Computed values

Calculations on Bi2MnAlO6 (Pc) with r2SCAN+U+rVV10 (remark: the magnetic order is undecided) yield a total magnetic moment per atom of 0.40 μB/atom.

With r2SCAN+U, we obtain for VBr3 (P-1) (remark: the magnetic order is undecided) a total magnetic moment per atom of 0.50 μB/atom.

Calculations on Mn3FeSb4 (P6_3/mmc) with DFT-r2SCAN yield a total magnetic moment per atom of 1.72 μB/atom.

Calculations on MnVO4 (P2/c) with r2SCAN+U yield a total magnetic moment per atom of 0.67 μB/atom.

Calculations on Ra2Ba3Br10 (Amm2) with r2SCAN+rVV10 yield a total magnetic moment per atom of 0.00 μB/atom.

Calculations on CsGa27Ge25Te26 (R3) with r2SCAN+rVV10 yield a total magnetic moment per atom of 0.00 μB/atom.

Calculations on In5S8 (F-43m) with DFT-r2SCAN yield a total magnetic moment per atom of 0.08 μB/atom.

With HSEsol, we obtain for vacancy-ordered double perovskite Cs2SnBr6 (Fm-3m) a total magnetic moment per atom of 0.00 μB/atom.

With r2SCAN+U, we obtain for Sr7V2O11 (I4/mmm) (remark: the magnetic order is undecided) a total magnetic moment per atom of 0.00 μB/atom.

With DFT-PBEsol, we obtain for RbLaF4 (I4_1/amd) a total magnetic moment per atom of 0.00 μB/atom.

With r2SCAN+rVV10, we obtain for Hf2TaO6Br (Cmcm) a total magnetic moment per atom of 0.00 μB/atom.

With DFT-r2SCAN, we obtain for KLa(O2)2 (I-42d) a total magnetic moment per atom of 0.00 μB/atom.

With DFT-r2SCAN, we obtain for Ca5PtCd2 (Fmmm) a total magnetic moment per atom of 0.00 μB/atom.

Calculations on Ga4SiAs2S (I-42m) with HSE06+D3 yield a total magnetic moment per atom of 0.00 μB/atom.

With DFT-r2SCAN, we obtain for RbHgAs (P6_3/mmc) a total magnetic moment per atom of 0.00 μB/atom.

With r2SCAN+rVV10, we obtain for B32O27S14 (P1) a total magnetic moment per atom of 0.00 μB/atom.

With DFT-r2SCAN, we obtain for Cu4SbTe3 (Pmm2) a total magnetic moment per atom of 0.00 μB/atom.

Calculations on TlSb (Pm-3m) with DFT (LDA) yield a total magnetic moment per atom of 0.00 μB/atom.

Calculations on ReOF2 (Cc) with DFT-r2SCAN yield a total magnetic moment per atom of 0.00 μB/atom.

With DFT-PBEsol, we obtain for Pr2AuSb4 (P-4m2) (remark: 4f moments left out) a total magnetic moment per atom of 0.00 μB/atom.

Calculations on SbTe (P-3m1) with vdW-DF-cx yield a total magnetic moment per atom of 0.00 μB/atom.

Calculations on Na2NiAuO4 (P2/c) with r2SCAN+rVV10 yield a total magnetic moment per atom of 0.00 μB/atom.

Calculations on Na4Cu2S3 (Cm) with DFT-r2SCAN yield a total magnetic moment per atom of 0.00 μB/atom.

With DFT-r2SCAN, we obtain for ScVOs2B2 (P-62m) a total magnetic moment per atom of 0.00 μB/atom.